Relaxed structures from a DFT study of Ag at the coincidence interface of Ru(0001) with bcc Ta(110)

They can include metastable forms and reference structures, such as a clean host or a free molecule. Learned potentials proposed many of the starting structures, and made any amorphous part.

A periodic cell (AgRu83Ta40), relaxed in r2SCAN with the first 22 atoms held:
124
Lattice="-4.0563 7.0257 0 -6.7605 -7.0257 0 -0.5443 -0.341 24.4468" pbc="T T T"
Ta -5.84 -5.061 20.402
Ta -8.843 -3.606 20.443
Ta -6.482 -2.196 20.449
Ta -9.472 -0.865 20.43
Ta -4.063 -0.865 20.43
Ta -7.08 0.648 20.432
Ta -1.671 0.648 20.432
Ta -4.488 1.965 20.402
Ta -7.491 3.42 20.443
Ta -5.131 4.83 20.449
Ru -6.695 -4.581 22.696
Ru -5.197 -2.349 22.712
Ru -7.977 -2.241 22.729
Ru -2.569 -2.241 22.729
Ru -9.255 0.135 22.736
Ru -3.846 0.135 22.736
Ru -7.994 2.344 22.735
Ru -2.585 2.344 22.735
Ru -5.344 2.445 22.696
Ru -3.846 4.677 22.712
Ru -6.494 -0.021 22.759
Ru -1.085 -0.021 22.759
Ru -6.047 -5.845 0.426
Ru -7.432 -3.506 0.417
Ru -4.718 -3.527 0.413
Ru -8.765 -1.158 0.42
Ru -6.045 -1.192 0.424
Ru -3.357 -1.159 0.42
Ru -7.378 1.158 0.441
Ru -4.695 1.181 0.426
Ru -1.97 1.16 0.439
Ru -6.08 3.521 0.421
Ru -3.366 3.498 0.408
Ru -4.694 5.833 0.424
Ru -6.066 -4.291 2.528
Ru -7.413 -1.956 2.521
Ru -4.7 -1.963 2.522
Ru -2.004 -1.956 2.52
Ru -8.758 0.385 2.529
Ru -6.05 0.378 2.533
Ru -3.348 0.387 2.525
Ru -0.64 0.378 2.528
Ru -7.414 2.723 2.527
Ru -4.712 2.735 2.527
Ru -2.005 2.725 2.538
Ru -3.347 5.063 2.521
Ru -6.062 -5.864 4.673
Ru -7.414 -3.524 4.673
Ru -4.712 -3.522 4.671
Ru -8.768 -1.179 4.678
Ru -6.06 -1.179 4.671
Ru -3.36 -1.182 4.666
Ru -7.417 1.16 4.671
Ru -4.713 1.162 4.671
Ru -2.006 1.159 4.665
Ru -6.066 3.501 4.671
Ru -3.363 3.506 4.667
Ru -4.709 5.845 4.667
Ru -6.058 -4.309 6.812
Ru -7.41 -1.965 6.801
Ru -4.71 -1.964 6.813
Ru -2.003 -1.973 6.805
Ru -8.78 0.37 6.826
Ru -6.071 0.387 6.816
Ru -3.369 0.372 6.8
Ru -0.663 0.383 6.802
Ru -7.425 2.725 6.821
Ru -4.715 2.716 6.807
Ru -2.013 2.726 6.815
Ru -3.36 5.069 6.806
Ru -6.095 -5.874 8.935
Ru -7.405 -3.534 8.887
Ru -4.725 -3.509 8.928
Ru -8.743 -1.215 8.922
Ru -6.063 -1.174 8.908
Ru -3.336 -1.198 8.895
Ru -4.721 1.149 8.935
Ru -7.452 1.165 8.918
Ru -2.044 1.158 8.876
Ru -6.066 3.472 8.919
Ru -3.387 3.513 8.877
Ru -4.718 5.844 8.904
Ru -5.971 4.963 11.044
Ru -6.03 -4.362 11.105
Ru -7.285 -1.991 11.066
Ru -4.66 -1.876 11.063
Ru -8.83 0.321 11.06
Ru -3.423 0.313 11.069
Ru -6.176 0.416 11.062
Ru -0.74 0.378 11.058
Ru -4.751 2.638 11.103
Ru -7.463 2.759 11.068
Ag -2.064 2.78 11.135
Ru -3.379 5.195 11.077
Ta -7.329 -4.262 13.411
Ta -4.951 -2.923 13.368
Ta -7.997 -1.43 13.377
Ta -2.579 -1.41 13.373
Ta -10.812 -0.09 13.4
Ta -5.4 -0.11 13.385
Ta -8.402 1.356 13.367
Ta -3.001 1.355 13.392
Ta -6.038 2.756 13.363
Ta -3.651 4.116 13.364
Ta -5.881 -4.984 15.75
Ta -8.86 -3.596 15.728
Ta -6.446 -2.186 15.741
Ta -9.415 -0.782 15.734
Ta -4.009 -0.776 15.731
Ta -6.955 0.613 15.748
Ta -4.546 2.046 15.731
Ta -7.501 3.429 15.735
Ta -5.101 4.851 15.742
Ta -1.552 0.622 15.752
Ta -7.378 -4.311 18.057
Ta -4.97 -2.889 18.073
Ta -7.929 -1.512 18.073
Ta -2.522 -1.509 18.074
Ta -10.923 -0.085 18.073
Ta -5.514 -0.085 18.07
Ta -8.471 1.318 18.076
Ta -3.062 1.318 18.075
Ta -6.024 2.714 18.053
Ta -3.618 4.134 18.071

A periodic cell (AgRu83Ta40), relaxed in r2SCAN with the first 22 atoms held:
124
Lattice="-4.0563 7.0257 0 -6.7605 -7.0257 0 -0.5443 -0.341 24.4468" pbc="T T T"
Ta -5.84 -5.061 20.402
Ta -8.843 -3.606 20.443
Ta -6.482 -2.196 20.449
Ta -9.472 -0.865 20.43
Ta -4.063 -0.865 20.43
Ta -7.08 0.648 20.432
Ta -1.671 0.648 20.432
Ta -4.488 1.965 20.402
Ta -7.491 3.42 20.443
Ta -5.131 4.83 20.449
Ru -6.695 -4.581 22.696
Ru -5.197 -2.349 22.712
Ru -7.977 -2.241 22.729
Ru -2.569 -2.241 22.729
Ru -9.255 0.135 22.736
Ru -3.846 0.135 22.736
Ru -7.994 2.344 22.735
Ru -2.585 2.344 22.735
Ru -5.344 2.445 22.696
Ru -3.846 4.677 22.712
Ru -6.494 -0.021 22.759
Ru -1.085 -0.021 22.759
Ru -6.042 -5.841 0.425
Ru -7.425 -3.5 0.421
Ru -4.713 -3.523 0.413
Ru -8.759 -1.154 0.418
Ru -6.04 -1.189 0.426
Ru -3.351 -1.154 0.419
Ru -7.373 1.163 0.442
Ru -4.69 1.186 0.422
Ru -1.965 1.163 0.443
Ru -6.073 3.525 0.417
Ru -3.362 3.502 0.409
Ru -4.688 5.838 0.425
Ru -6.055 -4.285 2.528
Ru -4.69 -1.957 2.52
Ru -7.403 -1.947 2.523
Ru -1.993 -1.948 2.52
Ru -8.747 0.394 2.529
Ru -6.038 0.385 2.528
Ru -3.339 0.393 2.526
Ru -0.631 0.384 2.533
Ru -7.403 2.731 2.525
Ru -4.703 2.742 2.54
Ru -1.996 2.732 2.525
Ru -3.338 5.07 2.521
Ru -6.048 -5.852 4.669
Ru -7.399 -3.513 4.672
Ru -4.698 -3.512 4.669
Ru -8.751 -1.168 4.669
Ru -6.046 -1.171 4.668
Ru -3.344 -1.171 4.669
Ru -7.402 1.172 4.675
Ru -4.696 1.172 4.663
Ru -1.991 1.171 4.674
Ru -6.05 3.514 4.671
Ru -3.345 3.515 4.668
Ru -4.693 5.858 4.678
Ru -6.042 -4.295 6.816
Ru -7.389 -1.957 6.809
Ru -4.688 -1.952 6.813
Ru -1.981 -1.954 6.803
Ru -8.749 0.389 6.818
Ru -6.056 0.397 6.802
Ru -3.342 0.385 6.805
Ru -0.65 0.4 6.823
Ru -7.403 2.735 6.811
Ru -4.689 2.731 6.814
Ru -1.99 2.738 6.809
Ru -3.335 5.082 6.805
Ru -6.056 -5.864 8.921
Ru -7.392 -3.527 8.92
Ru -4.701 -3.503 8.919
Ru -8.72 -1.183 8.899
Ru -6.034 -1.16 8.908
Ru -3.315 -1.185 8.888
Ru -4.707 1.149 8.89
Ru -7.419 1.194 8.934
Ru -2.028 1.193 8.931
Ru -6.05 3.499 8.889
Ru -3.336 3.539 8.88
Ru -4.681 5.86 8.922
Ru -5.975 5.061 11.046
Ru -6.018 -4.346 11.066
Ru -7.27 -2.001 11.057
Ru -10.056 -1.877 11.069
Ru -4.654 -1.89 11.058
Ru -8.808 0.316 11.061
Ru -3.34 0.269 11.072
Ru -6.165 0.387 11.077
Ru -0.711 0.49 11.063
Ag -4.651 2.667 11.135
Ru -7.446 2.775 11.11
Ru -1.977 2.8 11.098
Ta -7.399 -4.32 13.364
Ta -5.001 -2.96 13.361
Ta -8.033 -1.467 13.381
Ta -2.624 -1.487 13.393
Ta -10.857 -0.174 13.38
Ta -5.44 -0.153 13.387
Ta -8.453 1.324 13.378
Ta -3.002 1.311 13.367
Ta -6.103 2.705 13.415
Ta -3.639 4.073 13.386
Ta -5.93 -5.008 15.735
Ta -8.883 -3.626 15.728
Ta -6.477 -2.208 15.743
Ta -9.438 -0.806 15.733
Ta -4.033 -0.801 15.733
Ta -6.987 0.592 15.748
Ta -1.574 0.582 15.745
Ta -4.57 2.015 15.728
Ta -7.547 3.403 15.747
Ta -5.122 4.809 15.749
Ta -7.392 -4.324 18.053
Ta -4.986 -2.906 18.073
Ta -7.945 -1.522 18.072
Ta -2.537 -1.523 18.075
Ta -10.937 -0.099 18.072
Ta -5.528 -0.097 18.072
Ta -8.487 1.301 18.074
Ta -3.077 1.304 18.073
Ta -6.037 2.7 18.056
Ta -3.632 4.121 18.073

A periodic cell (AgRu83Ta40), relaxed in r2SCAN with the first 22 atoms held:
124
Lattice="-4.0563 7.0257 0 -6.7605 -7.0257 0 -0.5443 -0.341 24.4468" pbc="T T T"
Ta -5.84 -5.061 20.402
Ta -8.843 -3.606 20.443
Ta -6.482 -2.196 20.449
Ta -9.472 -0.865 20.43
Ta -4.063 -0.865 20.43
Ta -7.08 0.648 20.432
Ta -1.671 0.648 20.432
Ta -4.488 1.965 20.402
Ta -7.491 3.42 20.443
Ta -5.131 4.83 20.449
Ru -6.695 -4.581 22.696
Ru -5.197 -2.349 22.712
Ru -7.977 -2.241 22.729
Ru -2.569 -2.241 22.729
Ru -9.255 0.135 22.736
Ru -3.846 0.135 22.736
Ru -7.994 2.344 22.735
Ru -2.585 2.344 22.735
Ru -5.344 2.445 22.696
Ru -3.846 4.677 22.712
Ru -6.494 -0.021 22.759
Ru -1.085 -0.021 22.759
Ru -6.034 -5.837 0.426
Ru -7.417 -3.496 0.421
Ru -4.706 -3.519 0.412
Ru -8.752 -1.151 0.415
Ru -6.032 -1.184 0.425
Ru -3.343 -1.15 0.419
Ru -7.366 1.168 0.441
Ru -4.683 1.189 0.427
Ru -1.958 1.167 0.441
Ru -6.066 3.529 0.421
Ru -3.353 3.508 0.409
Ru -4.679 5.841 0.42
Ru -6.042 -4.277 2.529
Ru -7.389 -1.941 2.523
Ru -4.676 -1.95 2.523
Ru -1.979 -1.94 2.52
Ru -8.735 0.401 2.526
Ru -6.026 0.392 2.529
Ru -3.326 0.401 2.524
Ru -0.616 0.393 2.53
Ru -7.391 2.74 2.527
Ru -1.981 2.74 2.524
Ru -4.689 2.751 2.525
Ru -3.324 5.078 2.534
Ru -6.028 -5.838 4.674
Ru -7.38 -3.503 4.68
Ru -4.678 -3.501 4.674
Ru -8.731 -1.158 4.667
Ru -6.024 -1.158 4.665
Ru -3.325 -1.159 4.668
Ru -7.378 1.186 4.669
Ru -4.675 1.186 4.663
Ru -1.972 1.183 4.666
Ru -6.03 3.524 4.676
Ru -3.325 3.524 4.667
Ru -4.674 5.87 4.665
Ru -6.024 -4.282 6.83
Ru -7.357 -1.942 6.798
Ru -4.664 -1.932 6.815
Ru -1.957 -1.94 6.799
Ru -8.725 0.407 6.8
Ru -6.024 0.411 6.807
Ru -3.317 0.402 6.808
Ru -0.621 0.419 6.804
Ru -4.67 2.747 6.804
Ru -7.372 2.758 6.823
Ru -1.963 2.752 6.814
Ru -3.311 5.093 6.81
Ru -6.024 -5.86 8.933
Ru -7.376 -3.49 8.948
Ru -4.671 -3.476 8.916
Ru -8.675 -1.153 8.864
Ru -3.276 -1.169 8.901
Ru -6.011 -1.144 8.917
Ru -7.385 1.2 8.904
Ru -4.664 1.187 8.909
Ru -1.986 1.198 8.911
Ru -6.004 3.528 8.937
Ru -3.321 3.537 8.877
Ru -4.667 5.894 8.875
Ru -8.684 0.43 11.049
Ru -6.043 0.519 11.026
Ru -5.985 -4.335 11.062
Ru -7.194 -1.983 11.127
Ru -4.602 -1.875 11.052
Ag -10.009 -1.839 11.101
Ru -3.348 0.346 11.057
Ru -0.698 0.558 11.091
Ru -4.626 2.705 11.082
Ru -7.433 2.764 11.081
Ru -1.994 2.759 11.084
Ru -5.936 5.054 11.076
Ta -7.431 -4.359 13.358
Ta -5.039 -2.987 13.355
Ta -8.081 -1.503 13.407
Ta -2.675 -1.501 13.381
Ta -10.931 -0.207 13.401
Ta -5.509 -0.203 13.363
Ta -8.507 1.295 13.383
Ta -3.08 1.3 13.389
Ta -6.085 2.673 13.356
Ta -3.692 3.994 13.428
Ta -5.955 -5.031 15.727
Ta -8.917 -3.654 15.742
Ta -6.501 -2.235 15.746
Ta -9.476 -0.83 15.747
Ta -4.07 -0.838 15.731
Ta -7.022 0.559 15.736
Ta -1.615 0.56 15.749
Ta -4.606 1.982 15.739
Ta -7.561 3.375 15.732
Ta -5.151 4.781 15.751
Ta -7.406 -4.34 18.055
Ta -5.001 -2.918 18.071
Ta -7.961 -1.539 18.074
Ta -2.555 -1.544 18.072
Ta -10.952 -0.113 18.075
Ta -5.544 -0.11 18.068
Ta -8.501 1.288 18.07
Ta -3.094 1.284 18.076
Ta -6.055 2.684 18.057
Ta -3.648 4.105 18.08

A periodic cell (AgRu83Ta40), relaxed in r2SCAN with the first 22 atoms held:
124
Lattice="-4.0563 7.0257 0 -6.7605 -7.0257 0 -0.5443 -0.341 24.4468" pbc="T T T"
Ta -5.84 -5.061 20.402
Ta -8.843 -3.606 20.443
Ta -6.482 -2.196 20.449
Ta -9.472 -0.865 20.43
Ta -4.063 -0.865 20.43
Ta -7.08 0.648 20.432
Ta -1.671 0.648 20.432
Ta -4.488 1.965 20.402
Ta -7.491 3.42 20.443
Ta -5.131 4.83 20.449
Ru -6.695 -4.581 22.696
Ru -5.197 -2.349 22.712
Ru -7.977 -2.241 22.729
Ru -2.569 -2.241 22.729
Ru -9.255 0.135 22.736
Ru -3.846 0.135 22.736
Ru -7.994 2.344 22.735
Ru -2.585 2.344 22.735
Ru -5.344 2.445 22.696
Ru -3.846 4.677 22.712
Ru -6.494 -0.021 22.759
Ru -1.085 -0.021 22.759
Ru -6.041 -5.844 0.427
Ru -7.425 -3.503 0.419
Ru -4.712 -3.527 0.414
Ru -8.759 -1.157 0.417
Ru -6.04 -1.192 0.424
Ru -3.35 -1.155 0.415
Ru -7.373 1.159 0.442
Ru -4.689 1.182 0.422
Ru -1.965 1.159 0.438
Ru -6.073 3.522 0.419
Ru -3.361 3.499 0.412
Ru -4.687 5.834 0.424
Ru -6.055 -4.288 2.527
Ru -7.402 -1.953 2.524
Ru -4.688 -1.961 2.519
Ru -1.993 -1.954 2.522
Ru -8.747 0.386 2.528
Ru -6.037 0.378 2.529
Ru -3.338 0.388 2.538
Ru -0.63 0.379 2.528
Ru -7.403 2.726 2.524
Ru -4.701 2.737 2.526
Ru -1.996 2.726 2.525
Ru -3.337 5.063 2.522
Ru -6.046 -5.86 4.664
Ru -7.4 -3.519 4.671
Ru -4.698 -3.522 4.671
Ru -8.753 -1.179 4.671
Ru -6.046 -1.178 4.674
Ru -3.344 -1.182 4.666
Ru -7.401 1.163 4.665
Ru -4.696 1.168 4.661
Ru -1.991 1.164 4.665
Ru -6.049 3.505 4.67
Ru -3.345 3.508 4.682
Ru -4.69 5.847 4.672
Ru -6.045 -4.305 6.815
Ru -7.384 -1.964 6.816
Ru -4.694 -1.96 6.801
Ru -1.975 -1.972 6.798
Ru -8.753 0.378 6.812
Ru -6.058 0.387 6.8
Ru -3.347 0.377 6.807
Ru -0.641 0.385 6.798
Ru -7.398 2.726 6.818
Ru -4.694 2.724 6.811
Ru -1.99 2.732 6.81
Ru -3.341 5.067 6.823
Ru -6.056 -5.873 8.915
Ru -7.395 -3.533 8.919
Ru -4.699 -3.508 8.909
Ru -8.718 -1.196 8.903
Ru -6.035 -1.16 8.93
Ru -3.313 -1.215 8.861
Ru -7.422 1.166 8.92
Ru -4.713 1.152 8.889
Ru -2.004 1.175 8.873
Ru -6.046 3.493 8.92
Ru -3.346 3.511 8.93
Ru -4.699 5.857 8.93
Ru -0.666 0.451 11.046
Ru -5.99 -4.337 11.061
Ru -7.294 -2.046 11.073
Ru -4.686 -1.978 11.052
Ru -10.05 -1.893 11.057
Ru -8.806 0.331 11.052
Ag -3.375 0.288 11.094
Ru -6.158 0.453 11.086
Ru -4.677 2.684 11.066
Ru -7.436 2.768 11.073
Ru -2.026 2.756 11.088
Ru -5.889 4.935 11.116
Ta -7.407 -4.308 13.352
Ta -4.997 -2.947 13.37
Ta -8.036 -1.45 13.379
Ta -2.628 -1.461 13.405
Ta -10.86 -0.153 13.374
Ta -5.461 -0.151 13.396
Ta -8.438 1.338 13.367
Ta -3.04 1.387 13.449
Ta -6.055 2.726 13.36
Ta -3.656 4.085 13.369
Ta -5.924 -4.994 15.73
Ta -8.883 -3.602 15.738
Ta -6.472 -2.195 15.747
Ta -9.443 -0.785 15.732
Ta -4.035 -0.791 15.745
Ta -6.989 0.598 15.742
Ta -1.581 0.609 15.745
Ta -4.569 2.035 15.744
Ta -7.529 3.408 15.73
Ta -5.12 4.83 15.75
Ta -7.388 -4.315 18.056
Ta -4.981 -2.899 18.073
Ta -7.947 -1.52 18.07
Ta -2.536 -1.519 18.076
Ta -10.938 -0.086 18.069
Ta -5.529 -0.093 18.072
Ta -8.484 1.31 18.071
Ta -3.075 1.312 18.078
Ta -6.036 2.706 18.055
Ta -3.631 4.133 18.076

A periodic cell (AgRu83Ta40), relaxed in r2SCAN with the first 22 atoms held:
124
Lattice="-4.0563 7.0257 0 -6.7605 -7.0257 0 -0.5443 -0.341 24.4468" pbc="T T T"
Ta -5.84 -5.061 20.402
Ta -8.843 -3.606 20.443
Ta -6.482 -2.196 20.449
Ta -9.472 -0.865 20.43
Ta -4.063 -0.865 20.43
Ta -7.08 0.648 20.432
Ta -1.671 0.648 20.432
Ta -4.488 1.965 20.402
Ta -7.491 3.42 20.443
Ta -5.131 4.83 20.449
Ru -6.695 -4.581 22.696
Ru -5.197 -2.349 22.712
Ru -7.977 -2.241 22.729
Ru -2.569 -2.241 22.729
Ru -9.255 0.135 22.736
Ru -3.846 0.135 22.736
Ru -7.994 2.344 22.735
Ru -2.585 2.344 22.735
Ru -5.344 2.445 22.696
Ru -3.846 4.677 22.712
Ru -6.494 -0.021 22.759
Ru -1.085 -0.021 22.759
Ru -6.045 -5.841 0.425
Ru -7.428 -3.5 0.415
Ru -4.716 -3.524 0.413
Ru -8.761 -1.154 0.416
Ru -6.044 -1.189 0.42
Ru -3.353 -1.154 0.418
Ru -7.376 1.163 0.442
Ru -4.692 1.185 0.426
Ru -1.969 1.162 0.443
Ru -6.076 3.525 0.419
Ru -3.364 3.501 0.413
Ru -4.691 5.837 0.425
Ru -6.06 -4.284 2.526
Ru -7.406 -1.95 2.532
Ru -4.694 -1.958 2.521
Ru -1.999 -1.951 2.524
Ru -8.751 0.393 2.525
Ru -6.044 0.383 2.53
Ru -3.345 0.393 2.527
Ru -0.636 0.383 2.528
Ru -7.409 2.731 2.527
Ru -4.709 2.742 2.529
Ru -2 2.732 2.523
Ru -3.342 5.069 2.519
Ru -6.055 -5.852 4.661
Ru -7.408 -3.518 4.667
Ru -4.704 -3.514 4.681
Ru -8.76 -1.17 4.665
Ru -6.051 -1.17 4.666
Ru -3.35 -1.172 4.668
Ru -7.408 1.172 4.675
Ru -4.702 1.175 4.666
Ru -2.001 1.168 4.666
Ru -6.057 3.511 4.676
Ru -3.354 3.513 4.674
Ru -4.702 5.854 4.666
Ru -6.049 -4.299 6.809
Ru -7.396 -1.959 6.803
Ru -4.694 -1.952 6.809
Ru -1.99 -1.956 6.811
Ru -8.764 0.392 6.8
Ru -6.06 0.4 6.801
Ru -3.356 0.384 6.812
Ru -0.655 0.396 6.806
Ru -7.418 2.735 6.832
Ru -4.697 2.732 6.823
Ru -2.008 2.733 6.808
Ru -3.351 5.074 6.801
Ru -6.075 -5.859 8.91
Ru -7.407 -3.548 8.875
Ru -4.726 -3.49 8.945
Ru -8.739 -1.174 8.853
Ru -6.033 -1.157 8.876
Ru -3.323 -1.185 8.903
Ru -7.438 1.166 8.929
Ru -4.717 1.16 8.917
Ru -2.03 1.186 8.916
Ru -6.056 3.5 8.924
Ru -3.349 3.538 8.928
Ru -4.701 5.863 8.91
Ru -3.316 5.15 11.049
Ru -5.981 -4.422 11.116
Ag -7.287 -2.03 11.086
Ru -4.597 -1.898 11.087
Ru -8.838 0.353 11.055
Ru -3.403 0.357 11.063
Ru -6.103 0.498 11.081
Ru -0.731 0.461 11.05
Ru -4.677 2.668 11.059
Ru -2.075 2.728 11.104
Ru -7.451 2.775 11.082
Ru -5.939 5.01 11.061
Ta -7.392 -4.327 13.359
Ta -4.952 -2.969 13.364
Ta -2.612 -1.452 13.383
Ta -5.436 -0.157 13.387
Ta -10.849 -0.14 13.385
Ta -8.416 1.311 13.388
Ta -3.039 1.338 13.38
Ta -6.033 2.72 13.35
Ta -3.626 4.09 13.353
Ta -8.036 -1.447 13.469
Ta -5.916 -4.999 15.737
Ta -8.878 -3.616 15.733
Ta -6.467 -2.206 15.744
Ta -4.024 -0.798 15.735
Ta -1.573 0.593 15.744
Ta -4.564 2.028 15.737
Ta -7.516 3.405 15.73
Ta -5.118 4.821 15.741
Ta -9.442 -0.793 15.751
Ta -6.977 0.585 15.755
Ta -7.388 -4.324 18.057
Ta -4.982 -2.9 18.071
Ta -7.939 -1.525 18.077
Ta -2.533 -1.52 18.072
Ta -10.933 -0.095 18.072
Ta -5.523 -0.093 18.074
Ta -8.481 1.309 18.078
Ta -3.072 1.31 18.072
Ta -6.037 2.703 18.053
Ta -3.63 4.122 18.074

A periodic cell (AgRu83Ta40), relaxed in r2SCAN with the first 22 atoms held:
124
Lattice="-4.0563 7.0257 0 -6.7605 -7.0257 0 -0.5443 -0.341 24.4468" pbc="T T T"
Ta -5.84 -5.061 20.402
Ta -8.843 -3.606 20.443
Ta -6.482 -2.196 20.449
Ta -9.472 -0.865 20.43
Ta -4.063 -0.865 20.43
Ta -7.08 0.648 20.432
Ta -1.671 0.648 20.432
Ta -4.488 1.965 20.402
Ta -7.491 3.42 20.443
Ta -5.131 4.83 20.449
Ru -6.695 -4.581 22.696
Ru -5.197 -2.349 22.712
Ru -7.977 -2.241 22.729
Ru -2.569 -2.241 22.729
Ru -9.255 0.135 22.736
Ru -3.846 0.135 22.736
Ru -7.994 2.344 22.735
Ru -2.585 2.344 22.735
Ru -5.344 2.445 22.696
Ru -3.846 4.677 22.712
Ru -6.494 -0.021 22.759
Ru -1.085 -0.021 22.759
Ru -6.04 -5.842 0.423
Ru -7.423 -3.501 0.421
Ru -4.711 -3.524 0.412
Ru -8.757 -1.155 0.417
Ru -6.039 -1.189 0.423
Ru -3.349 -1.155 0.419
Ru -7.371 1.163 0.443
Ru -4.688 1.185 0.426
Ru -1.962 1.162 0.437
Ru -6.072 3.524 0.421
Ru -3.359 3.501 0.412
Ru -4.686 5.837 0.421
Ru -6.052 -4.284 2.526
Ru -4.687 -1.956 2.522
Ru -7.4 -1.949 2.525
Ru -1.991 -1.948 2.521
Ru -8.745 0.391 2.526
Ru -6.036 0.383 2.531
Ru -3.335 0.393 2.526
Ru -0.628 0.384 2.542
Ru -7.401 2.732 2.526
Ru -4.701 2.742 2.525
Ru -1.992 2.732 2.524
Ru -3.334 5.07 2.52
Ru -6.043 -5.851 4.662
Ru -7.396 -3.512 4.681
Ru -4.692 -3.51 4.671
Ru -8.747 -1.173 4.677
Ru -6.042 -1.171 4.671
Ru -3.341 -1.172 4.673
Ru -7.396 1.171 4.668
Ru -4.694 1.174 4.663
Ru -1.991 1.173 4.663
Ru -6.046 3.512 4.67
Ru -3.342 3.513 4.67
Ru -4.688 5.853 4.668
Ru -6.037 -4.29 6.808
Ru -7.384 -1.963 6.819
Ru -1.98 -1.957 6.8
Ru -4.678 -1.946 6.819
Ru -8.746 0.387 6.801
Ru -6.051 0.398 6.807
Ru -3.345 0.385 6.8
Ru -0.643 0.4 6.806
Ru -7.398 2.738 6.821
Ru -4.687 2.732 6.815
Ru -1.99 2.746 6.81
Ru -3.332 5.072 6.807
Ru -6.041 -5.851 8.877
Ru -7.389 -3.539 8.945
Ru -4.695 -3.496 8.917
Ru -8.716 -1.182 8.906
Ru -6.034 -1.162 8.915
Ru -3.291 -1.175 8.918
Ru -7.42 1.182 8.912
Ru -4.7 1.162 8.912
Ru -2.03 1.199 8.871
Ru -6.037 3.506 8.919
Ru -3.345 3.521 8.917
Ru -4.678 5.856 8.877
Ru -6.115 0.466 11.036
Ru -5.966 -4.311 11.095
Ru -7.263 -2.016 11.079
Ru -10.035 -1.913 11.056
Ru -4.637 -1.905 11.06
Ru -8.777 0.334 11.051
Ru -3.452 0.346 11.085
Ag -0.739 0.475 11.083
Ru -4.657 2.658 11.077
Ru -7.421 2.778 11.067
Ru -2.061 2.85 11.125
Ru -5.933 4.983 11.088
Ta -7.409 -4.294 13.358
Ta -4.991 -2.959 13.37
Ta -8.056 -1.477 13.389
Ta -2.638 -1.461 13.376
Ta -5.47 -0.17 13.374
Ta -8.465 1.316 13.365
Ta -3.077 1.351 13.377
Ta -6.067 2.707 13.352
Ta -3.68 4.091 13.381
Ta -10.857 -0.17 13.467
Ta -5.929 -5.011 15.733
Ta -8.891 -3.627 15.735
Ta -6.478 -2.208 15.743
Ta -4.044 -0.805 15.728
Ta -6.989 0.589 15.738
Ta -1.586 0.591 15.745
Ta -4.587 2.02 15.73
Ta -7.539 3.4 15.736
Ta -9.443 -0.808 15.757
Ta -5.131 4.826 15.752
Ta -7.392 -4.322 18.056
Ta -4.987 -2.908 18.071
Ta -7.948 -1.525 18.073
Ta -2.541 -1.526 18.074
Ta -10.943 -0.094 18.077
Ta -5.531 -0.099 18.067
Ta -8.486 1.305 18.073
Ta -3.078 1.301 18.072
Ta -6.038 2.702 18.052
Ta -3.635 4.119 18.077
